Simulation summary

Q: What does r²SCAN give for Pt5SnP in P4/mmm, No. 123?
A: The Pt 5d orbital occupancy per atom is 9.0, the occupied Pt 5d band center relative to the Fermi level is -4.02 eV, the Sn 5s orbital occupancy per atom is 1.4, the occupied Sn 5s band center relative to the Fermi level is -8.76 eV, the Sn 5p orbital occupancy per atom is 2.6 and the occupied Sn 5p band center relative to the Fermi level is -5.45 eV.

Task: estimate the r2SCAN+rVV10 result for CsRb2AuO2 in Pnma, No. 62.
Answer: O 2p orbital occupancy per atom 5.3 and mean energy of the filled oxygen 2p states measured from the valence band edge -1.76 eV

Q: What does r²SCAN give for Sc4Pd3Ag in P4/mmm?
A: The Sc 3d orbital occupancy per atom is 1.8, the occupied Sc 3d band center relative to the Fermi level is -2.26 eV, the Pd 4d orbital occupancy per atom is 9.3, the occupied Pd 4d band center relative to the Fermi level is -3.74 eV, the Ag 4d orbital occupancy per atom is 9.7 and the occupied Ag 4d band center relative to the Fermi level is -5.36 eV.

Task: estimate the r2SCAN+rVV10 result for K2TlCeSe4 in P2/m, No. 10.
Answer: Ce 4f orbital occupancy per atom 1.1, occupied Ce 4f band center relative to the Fermi level -0.54 eV, Se 4p orbital occupancy per atom 4.7 and occupied Se 4p band center relative to the Fermi level -2.15 eV

Q: What does r²SCAN give for Y3RuIn3Ge2 in P-62m, No. 189?
A: The Y 4d orbital occupancy per atom is 2.0, the occupied Y 4d band center relative to the Fermi level is -2.39 eV, the Ru 4d orbital occupancy per atom is 7.5, the occupied Ru 4d band center relative to the Fermi level is -1.65 eV, the In 5s orbital occupancy per atom is 1.0 and the occupied In 5s band center relative to the Fermi level is -6.14 eV.

Task: estimate the r²SCAN result for Ta4VMo in P4/mmm, No. 123.
Answer: Ta 5d orbital occupancy per atom 4.0, occupied Ta 5d band center relative to the Fermi level -1.94 eV, V 3d orbital occupancy per atom 3.9, occupied V 3d band center relative to the Fermi level -1.54 eV, Mo 4d orbital occupancy per atom 5.4 and occupied Mo 4d band center relative to the Fermi level -1.95 eV

Task: estimate the r²SCAN result for HfTi2Ni2Pd2As4 in Pm, No. 6.
Answer: Pd 4d orbital occupancy per atom 9.2, occupied Pd 4d band center relative to the Fermi level -3.80 eV, As 4s orbital occupancy per atom 1.6, occupied As 4s band center relative to the Fermi level -12.16 eV, As 4p orbital occupancy per atom 3.8 and occupied As 4p band center relative to the Fermi level -4.34 eV

Q: What does r2SCAN+rVV10 give for (NH4)2Zn(H2P2O7)2·2H2O in P-1?
A: The N 2p orbital occupancy per atom is 4.2, the mean energy of the filled nitrogen 2p states measured from the valence band edge is -6.66 eV, the H 1s orbital occupancy per atom is 0.4, the mean energy of the filled hydrogen 1s states measured from the valence band edge is -6.93 eV, the Zn 3d orbital occupancy per atom is 10 and the mean energy of the filled zinc 3d states measured from the valence band edge is -3.06 eV.

Task: estimate the r²SCAN result for Y4ZnSeS2 in P2/m.
Answer: Y 4d orbital occupancy per atom 2.3, occupied Y 4d band center relative to the Fermi level -2.86 eV, Zn 3d orbital occupancy per atom 9.9, occupied Zn 3d band center relative to the Fermi level -7.24 eV, Se 4p orbital occupancy per atom 4.6 and occupied Se 4p band center relative to the Fermi level -4.70 eV

Q: What does r²SCAN give for Zr3Au4Al2 in C2/m, No. 12?
A: The Zr 4d orbital occupancy per atom is 3.1, the occupied Zr 4d band center relative to the Fermi level is -2.37 eV, the Au 5d orbital occupancy per atom is 9.5, the occupied Au 5d band center relative to the Fermi level is -5.43 eV, the Al 3p orbital occupancy per atom is 2.6 and the occupied Al 3p band center relative to the Fermi level is -3.37 eV.

Q: What does r²SCAN give for La6Ru2Ga in C2/m?
A: The La 5d orbital occupancy per atom is 2.3, the occupied La 5d band center relative to the Fermi level is -1.63 eV, the La 4f orbital occupancy per atom is 0.2, the occupied La 4f band center relative to the Fermi level is -1.44 eV, the Ru 4d orbital occupancy per atom is 7.3 and the occupied Ru 4d band center relative to the Fermi level is -2.13 eV.

Task: estimate the r²SCAN result for Pt5Zn2Al in Pbam, No. 55.
Answer: Pt 5d orbital occupancy per atom 9.2, occupied Pt 5d band center relative to the Fermi level -3.26 eV, Zn 3d orbital occupancy per atom 10, occupied Zn 3d band center relative to the Fermi level -7.17 eV, Al 3p orbital occupancy per atom 2.4 and occupied Al 3p band center relative to the Fermi level -4.57 eV

Q: What does r²SCAN give for Ce2Pt2In in P4/mbm, No. 127?
A: The In 5s orbital occupancy per atom is 1.2, the occupied In 5s band center relative to the Fermi level is -5.47 eV, the In 5p orbital occupancy per atom is 2.0 and the occupied In 5p band center relative to the Fermi level is -2.18 eV.

Task: estimate the r²SCAN result for Zr4AlGeC2 in P-6m2, No. 187.
Answer: Ge 4p orbital occupancy per atom 2.8, occupied Ge 4p band center relative to the Fermi level -2.65 eV, C 2p orbital occupancy per atom 3.3 and occupied C 2p band center relative to the Fermi level -3.22 eV

Task: estimate the r²SCAN result for VCrNiIr in Pmmm, No. 47.
Answer: V 3d orbital occupancy per atom 3.9, occupied V 3d band center relative to the Fermi level -2.12 eV, Cr 3d orbital occupancy per atom 5.1, occupied Cr 3d band center relative to the Fermi level -2.06 eV, Ni 3d orbital occupancy per atom 8.8 and occupied Ni 3d band center relative to the Fermi level -2.21 eV

Task: estimate the r2SCAN+rVV10 result for C3H7NO4 in Pna21, No. 33.
Answer: N 2p orbital occupancy per atom 2.1 and mean energy of the filled nitrogen 2p states measured from the valence band edge -7.29 eV

Task: estimate the r²SCAN result for RaGa(BO3)F2 in P63/m, No. 176.
Answer: Ga 4s orbital occupancy per atom 0.5, mean energy of the filled gallium 4s states measured from the valence band edge -5.93 eV, Ga 4p orbital occupancy per atom 0.7, mean energy of the filled gallium 4p states measured from the valence band edge -3.90 eV, B 2p orbital occupancy per atom 1.0 and mean energy of the filled boron 2p states measured from the valence band edge -3.63 eV

Task: estimate the r²SCAN result for BaSc(AsO4)2 in C2/m.
Answer: Ba 5p orbital occupancy per atom 5.9, mean energy of the filled barium 5p states measured from the valence band edge -10.19 eV, Sc 3d orbital occupancy per atom 1.1, mean energy of the filled scandium 3d states measured from the valence band edge -3.00 eV, As 4s orbital occupancy per atom 0.5 and mean energy of the filled arsenic 4s states measured from the valence band edge -7.99 eV

Task: estimate the r²SCAN result for InVO2(SeO3)2 in Pm, No. 6.
Answer: Se 4p orbital occupancy per atom 2.0, mean energy of the filled selenium 4p states measured from the valence band edge -4.76 eV, O 2p orbital occupancy per atom 4.8 and mean energy of the filled oxygen 2p states measured from the valence band edge -2.55 eV

Q: What does r2SCAN+rVV10 give for GaPaI6 in C2/m?
A: The I 5p orbital occupancy per atom is 5.1 and the mean energy of the filled iodine 5p states measured from the valence band edge is -2.05 eV.

Task: estimate the r2SCAN+U result for SnW3(PO4)6 in P1, No. 1.
Answer: Sn 5s orbital occupancy per atom 0.6, mean energy of the filled tin 5s states measured from the valence band edge -10.48 eV, Sn 5p orbital occupancy per atom 0.9, mean energy of the filled tin 5p states measured from the valence band edge -7.74 eV, W 5d orbital occupancy per atom 3.3 and mean energy of the filled tungsten 5d states measured from the valence band edge -5.27 eV

Task: estimate the r²SCAN result for CsKNi(CN)4 in C2/c.
Answer: C 2p orbital occupancy per atom 2.6, mean energy of the filled carbon 2p states measured from the valence band edge -3.68 eV, N 2p orbital occupancy per atom 3.6 and mean energy of the filled nitrogen 2p states measured from the valence band edge -3.01 eV

Q: What does r²SCAN give for La2Pd3Al4Si in P-4m2, No. 115?
A: The Al 3p orbital occupancy per atom is 2.1, the occupied Al 3p band center relative to the Fermi level is -2.82 eV, the Si 3p orbital occupancy per atom is 2.9 and the occupied Si 3p band center relative to the Fermi level is -3.55 eV.

Q: What does r2SCAN+rVV10 give for C12H18BrNO3 in P21, No. 4?
A: The N 2p orbital occupancy per atom is 3.5, the mean energy of the filled nitrogen 2p states measured from the valence band edge is -5.32 eV, the Br 4p orbital occupancy per atom is 5.1 and the mean energy of the filled bromine 4p states measured from the valence band edge is -1.19 eV.